{"formula": "ZnO", "case": "gold dopant on a zinc site (Au_Zn), charge +1, Au relaxed off the site, no free-carrier scattering, 1e20 defects/cm³, averaged over directions", "xc": "r2SCAN + T-matrix and Boltzmann transport", "remark": "this method missed its lab check on dopants that give free carriers; the defect's scattering is probably a little low; sensitive to a small gap between the defect's levels", "lattice thermal conductivity (LTC) at T = 200 K [W m-1 K-1]": 36.5, "lattice thermal conductivity (LTC) at T = 400 K [W m-1 K-1]": 20.4, "lattice thermal conductivity (LTC) at T = 600 K [W m-1 K-1]": 13.9}
{"formula": "Si(100)-(2×1), with one OH and one H on each dimer, and every OH on the same side of the row", "case": "band of the O-H stretch of OH bonded to Hf and Si (one mode per cell) at the reacting site before the step O-H* + O-HfCl3* → (O)2HfCl2* + HCl (earlier: HfCl4 binds at O-H and loses Cl as HCl), 1.2 nm² cell", "xc": "r2SCAN+rVV10", "mean length of the bonds involved in the stretch [Å]": 0.968, "bond-projected interatomic force constant in Cartesian coordinates [eV/Å²]": 47.1}
{"formula": "an adlayer of C2H5 on Al/Ru-terminated RuAl(110)", "case": "1.01 nm² cell", "xc": "rev-vdW-DF2", "work function Φ at 3.9 nm⁻² [eV]": 3.04, "average Bader charge per adsorbate at a coverage of 3.9 nm⁻² [e]": -0.45, "work function Φ at 4.9 nm⁻² [eV]": 3.01, "average Bader charge per adsorbate at a coverage of 4.9 nm⁻² [e]": -0.40, "work function Φ at 5.9 nm⁻² [eV]": 3.75, "average Bader charge per adsorbate at a coverage of 5.9 nm⁻² [e]": -0.30}
{"formula": "a-InZnO (In:Zn = 1:5)", "case": "In atom (bonded to 5 O; 2.51 Å from the defect) at interstitial H (charge +1; as a hydroxyl; nearest metals Zn at 2.3 Å, Zn at 2.4 Å, In at 2.5 Å, In at 2.7 Å and Zn at 2.9 Å)", "xc": "HSE06 on r2SCAN geometries", "remark": "such values missed their lab check, which had only other elements; a learned potential made the glass", "C_Q (e²qQ/h) of ¹¹⁵In [MHz]": -190}
{"formula": "RhAl", "sg": "Pm-3m", "case": "helium trapped by the aluminum vacancy, He next to 8 Rh and 6 Al, including the vacancy's formation, He taken from He gas, removed Al referred to the pure element", "xc": "RPBE on rescaled r2SCAN geometries", "remark": "not checked against measurements", "solution energy E_sol excluding zero-point energy [eV]": 3.55, "energy of dissolution (r2SCAN ZPVE included) [eV]": 3.64}
{"formula": "H₃PO₄-assisted hydrolysis of the Si–O bond in the SiGe cluster model Si(GeH₃)₃-OH in aqueous solution", "case": "3 further explicit waters, etchant at 1 mol/L, associative path", "xc": "r2SCAN-D4/SMD//B3LYP-D4", "remark": "this method missed its lab check", "free energy of activation ΔG_act (25 °C, max. rise from reactants or any prior minimum) [kJ mol⁻¹]": 79.6, "log10 of the pseudo-first-order Eyring rate constant per bond in s⁻¹ at 25 °C and 1 mol/L etchant": -1.2}
{"formula": "clean Co(0001) single-crystal surface", "case": "ordered monolayer of the carboxylic acid C13H23F3O2 (R-COOH → RCOO* + ½ H2, R = 12,12,12-trifluorododecyl), 3.17 molecules per nm², 1 per cell", "xc": "r2SCAN+rVV10 on rev-vdW-DF2 geometries", "remark": "this kind of calculation missed its lab check; such changes were mostly too negative", "work function change upon coating [eV]": -0.65}
{"formula": "HfZrO₄", "sg": "Pc", "case": "vacancy-yttrium pair (Va_O–Y_Zr), polar orthorhombic phase, Hf and Zr in alternate (001) planes, charge +2, spin 1/2, on the O site with 1 Hf and 2 Zr at a mean 2.11 Å, about C1 symmetry, nucleus: O with 2 Hf at 2.06 to 2.34 Å, 1 Zr at 2.18 Å and 1 O at 2.30 Å, 2.3 Å from the atom with the most spin", "xc": "DD-PBE0 on HSE06 geometries", "isotropic part of the ¹⁷O hyperfine tensor [MHz]": -42.5, "electron–nuclear dipolar coupling constant T for ¹⁷O (A∥ = A_iso + 2T) [MHz]": -61.5, "CQ(¹⁷O) [MHz]": -6.12, "atomic spin population (Voronoi partitioning) [electrons]": 0.381}
{"formula": "amorphous indium gallium zinc oxide with an atomic ratio of In:Ga:Zn = 3:2:1", "case": "Ga atom (neighbours O at 1.83, 1.85, 1.85 and 1.88 Å; nearest metal In at 3.28 Å), defect-free, quenched sample 5", "xc": "r2SCAN", "remark": "not checked against measurements; a learned potential made the glass", "Ga 1s binding energy shift without final-state effects, relative to the Ga average in the defect-free film [eV]": -0.01}
{"formula": "F migration (inward) at NiAl(100) (Al termination)", "case": "the most weakly bound atom of an adsorbed layer of 10.6 F atoms/nm² (7 per cell), with the others left on the surface, from its most stable site on the surface to that up to 2.15 Å deep", "xc": "rev-vdW-DF2", "remark": "not checked against measurements; metastable, as a structure with a displaced host atom lies lower; a lower minimum on the outer side makes the barrier from there higher; the saddle leads to a state with a displaced host atom", "overall classical barrier height (ZPE excluded) [eV]": 1.90}
{"formula": "gaseous La(vinyl)3", "case": "name: trivinyllanthanum", "xc": "B2GP-PLYP-D3(BJ)//ωB97X-D3(BJ)", "remark": "not checked against measurements", "vertical IE [eV]": 8.36, "adiabatic ionisation potential (AIP) for forming the rearranged cation [eV]": 4.61, "EA_v [eV]": 0.28, "adiabatic electron affinity (AEA) [eV]": 0.43, "vertical electron detachment energy of the anion [eV]": 0.55}
{"formula": "baddeleyite (ZrO₂)", "case": "chlorine-calcium pair (Cl_O–Ca_Zr), charge -2, spin 1/2, on the O site with 3 Zr at a mean 2.09 Å, about C1 symmetry, nucleus: O with 4 Zr at 2.16 to 2.29 Å, 3.75 Å from the atom with the most spin", "xc": "HSE06", "smallest-magnitude principal value of the ¹⁷O hyperfine tensor [MHz]": 1.49, "¹⁷O principal hyperfine coupling constant (middle by magnitude) [MHz]": 1.67, "principal component of A(¹⁷O) with the largest absolute value [MHz]": -5.60, "core-polarization contribution to the ¹⁷O isotropic hyperfine coupling constant [MHz]": 1.53}
{"formula": "4H-SiC", "sg": "P63mc", "case": "interstitial Ir, 4H polytype, charge 0, spin 1/2, about C1 symmetry, nucleus: Si with 4 C at 1.80 to 1.89 Å, 5.38 Å from the atom with the most spin", "xc": "r2SCAN on HSE06 geometries", "remark": "the isotropic part lacks core polarization", "isotropic HFCC of ²⁹Si [MHz]": -15.3, "axial component b of the ²⁹Si hyperfine tensor (A∥ = a + 2b) [MHz]": -1.43}
{"formula": "amorphous In-Zn oxide (In:Zn = 1:3)", "case": "O atom (bonded to 4 Zn; 3.56 Å from the defect) at interstitial H (charge +1; as a hydroxyl; nearest metals Zn at 2.3 Å, Zn at 2.4 Å, Zn at 2.5 Å, Zn at 2.8 Å and In at 3.3 Å)", "xc": "r2SCAN", "remark": "such values missed their lab check; a learned potential made the glass; includes a lasting rearrangement of the glass", "oxygen-17 quadrupolar coupling C_Q [MHz]": 1.69, "EFG asymmetry parameter η": 0.52}
{"formula": "clean (101)-oriented anatase-type TiO₂ surface", "case": "C atom (bonded to 2 C and F; one of 2 alike) of intact adsorbed hexafluorobutadiene, coverage 0.86 per nm²", "xc": "PBEsol ΔSCF on r2SCAN+rVV10 geometries", "remark": "its lab check passed, but had no case like this; at best metastable, as a reacted form is lower", "binding energy Eb of the carbon 1s level with respect to the vacuum level of the surface without adsorbates (calibrated to one measured line) [eV]": 293.38}
{"formula": "amorphous In-Zn oxide (In:Zn = 1:2)", "case": "In atom (with a share of the trapped electrons; neighbours O at 2.06, 2.09 and 2.31 Å; nearest metal Zn at 2.56 Å; 3.11 Å from the defect) at interstitial H (charge -1; as a hydroxyl; nearest metals Zn at 2.5 Å, Zn at 2.7 Å, In at 2.8 Å, Zn at 2.8 Å and In at 3.1 Å)", "xc": "LAK on r2SCAN geometries", "remark": "such values missed their lab check, which had only other elements; a learned potential made the glass; it may ionize in a larger cell; metals trap two of the electrons, and in HSE06 such forms are almost never as stable as charge +1; includes a lasting rearrangement of the glass", "C_Q (e²qQ/h) of ¹¹⁵In [MHz]": -428, "EFG asymmetry parameter η": 0.65}